According to SevenNet-0+D3(BJ) (machine-learned potential), trigonal Ag3 S6 Sc2 Y1 in P31m has a mean atomic volume of 20.8 Å^3/atom.